Simulation summary

Task: estimate the DFT (r2SCAN) result for Ga3Nb2Si [Fddd, #70].
Answer: density 7.396 g/cm3, average nearest-neighbor distance 2.641 angstrom, a 5.299 angstrom, lattice constant b 8.583 angstrom, lattice parameter c 16.71 angstrom and average Nb-site bond length (10 nearest neighbors) 2.805 angstrom

Task: estimate the HSE12 result for MoNbS8W2 [P3m1, #156] (uniaxial strain ε = -2.4% along [1-100]).
Answer: mean density of states in a window of roughly ±0.4 eV centred on EF 0.154 states/eV per atom